Simulation summary

At the HSE06 level, a niobium substitutional on gallium (Nb_Ga) in cubic GaAl3P4 (P-43m) (ordered alloy) shows an emission linewidth at 300 K for electron capture by the +1 charge state of 0.24 eV.
At the r²SCAN ΔSCF on r²SCAN+rVV10 geometries level, a Hf atom (bonded to 4 Cl, and to 2 O of the surface) of intact adsorbed HfCl4 on Ge(100)-2×1 surface saturated with H–Ge–Ge–OH dimers, all oriented the same way within a row (surface coverage 0.78 nm⁻²) (remark: its lab check passed, but had no case like this; its calibration, in a metal, may not carry over; at best metastable, as a reacted form is lower; less sure, as electrons probably drifted into a level that the hole pulls down; less sure for a transition metal in a compound) shows an E_B(Hf 4f7/2) (adsorbate-free surface E_vac = 0, calibrated to one experimental line) of 21.59 eV.
According to LAK ΔSCF on r²SCAN geometries, an O atom (bonded to 1 Al at 1.71 Å and 2 Zr at 1.99 to 2.74 Å; bonded to the added Al; 2.1 Å into the monoclinic ZrO2(010) from the electrode's outer plane) at Al on Ti's site (1.0 Å outside the electrode's outer plane) in a stack of monoclinic ZrO2(010) between TiN(001) electrodes with 5.5 more O per nm² (remark: atoms' shifts narrowly missed their lab check; one small model of the interface; atoms move off their sites; the shift's zero is unsure by a few tenths of an eV) has a ΔE_B(O 1s) with respect to the mean E_B 3 to 5.5 Å from the metal in monoclinic ZrO2(010) without the defect of -0.07 eV.
At the r²SCAN + transition-state theory with a kT/h prefactor level, a threefold-coordinated Si atom (Si_2O≡Si•) near the interface of La-doped HfO2/SiO2 on Si(001) (0.5 Å into the Si from interface 1, the upper (001) face of Si against SiO2, total charge +1, reaction: Si-H → bare Si + H in a nearby bond) (remark: one path at one site in one model; the same calculation in HSE06 missed its lab check) shows a log10 of the ZPE-corrected reverse rate constant in s⁻¹ at 125 °C of 6.8 and a log10 of the ZPE-corrected reverse rate constant in s⁻¹ at 400 °C of 9.5.
According to harmonic transition-state theory on optB88-vdW//rev-vdW-DF2, the elementary step Ru(CO)4* ⟶ Ru(CO)3* + CO* on RuAl(100) (Al termination) precovered with 5.6 CH3/nm² (surface cell area 1.07 nm²) (remark: the same calculation in rev-vdW-DF2 missed its lab check on clean surfaces' barriers; the layer rearranges into a higher form than its reference, and a lower one may exist; may be too fast, as any rise to the separated fragments isn't counted) has a log10 of the forward rate constant in s⁻¹ at 200 °C of 11.4, a log10 of the forward rate constant in s⁻¹ at 300 °C of 11.7, a log10 of the forward rate constant in s⁻¹ at 400 °C of 11.8 and a log₁₀ of the reaction probability per gas-surface collision at 300 °C, without blocking by the layer of 0.0.
According to HSE06, the aluminum–tungsten complex (Al_Zr–W_Hf) in HfZrO4 (Pc) (spin-3/2 center of approximate C1 symmetry in the -2 charge state, polar o-phase, Hf and Zr ordered on alternate (001) planes) has a summed spin population Σρ(Al) of 0.01 electrons, a summed spin population Σρ(Hf) of 0.03 electrons, a summed spin population Σρ(O) of 0.62 electrons, a summed spin population Σρ(W) of 2.21 electrons and a summed spin population Σρ(Zr) of 0.13 electrons.
According to one-shot HSE06 on r²SCAN+rVV10 orbitals and geometries, a slab model of the monoclinic Hf0.5Zr0.5O2 (001) surface (P21/c, free-standing, 6 cation layers) (2×1 cell with Hf and Zr in alternating planes, unpassivated surfaces, 2 Sc replacing Hf and 1 O vacancy per 53-Å² cell, dopants in the outer cation layer at the side with the lower vacuum level before doping) (remark: not checked against measurements) has a ΔE_sol for host + bixbyite Sc2O3 → Sc-doped host + monoclinic HfO2 of -0.118 eV per Sc.
According to r²SCAN+rVV10, the reaction In-O + HF → In-F + H-O of one molecule with one In-O bond in amorphous InGaZnO4 (at one 2.13 Å bond picked as typical, with the attacked In bonded to 6 O, and the leaving O to 1 Ga and 2 In at angles of 98° and 136° to the bond, before the molecule comes) (remark: a learned potential made the glass) has a net Bader charge of the indium atom under attack of 1.92 e and a Bader charge q(O) of the leaving atom of -1.29 e.
According to one-shot HSE06 on r²SCAN+rVV10 orbitals and geometries, a free-standing (101) film of 6 cation layers cut from tetragonal (P42/nmc) ZrO2 (indexed on a 3.6 × 3.6 × 5.2 Å cell, 1×2 cell, bare, doped with 2 Al for Zr and 1 O vacancy per 91 Å² cell, dopants in the middle layers) (remark: not checked against measurements) has a solution energy relative to corundum and monoclinic ZrO2 of 0.893 eV per Al.
According to r2SCAN, an O atom (bonded to 1 In and 2 Ga; 3.48 Å from the defect) at an O vacancy (charge 0; the missing O was bonded to 1 In, 1 Ga and 2 Zn; nearest metals Zn at 1.7 Å, In at 1.7 Å, Zn at 1.8 Å, Ga at 2.4 Å and Ga at 3.6 Å) in a-In–Ga–Zn–O with cation ratio In:Ga:Zn = 1:4:1 (remark: not checked against measurements; a learned potential made the glass; with the core hole its sign may differ) has an initial-state O 1s core-level binding energy shift relative to the O average in the defect-free film of 0.52 eV and an initial-state chemical shift of the O 1s XPS binding energy from the same atom's defect-free value of -0.06 eV.
At the r²SCAN+rVV10 level, the band of the symmetric C-H stretch of CH3 bonded to N (3 modes per cell) at the reacting site after the step Ta(NMe2)5 → Ta(NMe2)4* + NMe2* on Ru(0001) with no preadsorbed species (cell area 1.0 nm²) (remark: such values missed their lab check in r2SCAN+rVV10; the product may have lower forms) shows an ω_harm (lowest mode of the band) of 2896 1/cm and a maximum harmonic wavenumber among the band's modes of 2913 1/cm.
According to DD-PBE0 on HSE06 geometries, a molybdenum substitutional on aluminum (Mo_Al) in AlN (charge -1, spin 2, about C1 symmetry, nucleus: Mo with 4 N at 2.11 to 2.18 Å, part of the defect and with the most spin) (remark: not checked against measurements) has a quadrupole coupling constant e²qQ/h of ⁹⁵Mo of -11.7 MHz.